Computed values

BaNb$_2$O$_6$Ta$_2$ (space group P4/mmm, No. 123) was studied in RPA on RPBE's orbitals, for r2SCAN's lowest face, where its surface energy in the random phase approximation equals 1.34 J m-2.
The (110) surface of zinc-blende GeSi (space group F-43m) was studied in r2SCAN, where its semilocal electron affinity χ = E$_{vac}$ − E$_C$ equals 4.22 eV and its ionization potential (semilocal DFT) equals 5.00 eV.